First-principles data

[r2SCAN] double perovskite Ba2EuSbO6: ⟨q_Bader⟩(Ba) = 1.59 e, ⟨q_Bader⟩(Eu) = 2.07 e, ⟨q_Bader⟩(Sb) = 3.04 e, ⟨q_Bader⟩(O) = -1.38 e
[r2SCAN] Ti2NbSi in #123: perceptual lightness L* = 81, CIE a* = 0.00, color parameter b* = 3, CIELAB chroma C* = 3
[r2SCAN] Zr6Cu16Al7 in Fm-3m: B0 = 142 GPa
[r2SCAN+rVV10] C4H3KO4 in Pbcm: m*h,∥c = 3.7 mₑ, effective mass of holes in the b direction = 18 mₑ, effective hole mass parallel to a = 36 mₑ